Simulation summary

orthorhombic AlIn₂BAs₄ (Amm2, no. 38) by r²SCAN (remark: without LO-TO splitting) → maximum zone-center phonon frequency (no LO-TO splitting) 521 cm⁻¹
orthorhombic ordered Cd₀.₈Hg₀.₂S₀.₆Se₀.₄ (Imm2, no. 44) by r²SCAN → lowest ω_opt(Γ) (< 0 if imaginary) 25.27 cm⁻¹, Tr(κL)/3 at 300 K 1.971 W/mK, average lattice thermal conductivity of the isotopically pure crystal at 300 K 1.987 W/mK
orthorhombic Zn₃Se₂Te (Imm2, no. 44) by GGA-PBEsol → CBM effective mass 0.09 mₑ
tetragonal ZnCuMg₄ (I422, no. 97) by r²SCAN (remark: doubtful) → density of states N(E) averaged over approximately EF ± 0.2 eV 0.286 states/eV per atom
rhombohedral CdPb₃S₂Se₂ (R3m, no. 160) by HSE → lowest ω_opt(Γ) (< 0 if imaginary) 35.74 cm⁻¹
monoclinic Hf₃TeSe₂H₃I₃ (Cm, no. 8) by r²SCAN (remark: doubtful) → CBM effective mass 0.63 mₑ
monoclinic Tl₃TeBr (C2/m, no. 12), +3% biaxial strain in the (100) plane, other dimensions held by GGA-PBEsol → strain energy 8.233 meV atom⁻¹, ⟨σ∥⟩ (tension positive) 1.163 GPa
monoclinic ThZnBr₆ (C2/m, no. 12) by r²SCAN+rVV10 (remark: doubtful: it includes the strain energy of another functional's geometry) → ΔHf -1.75 eV/atom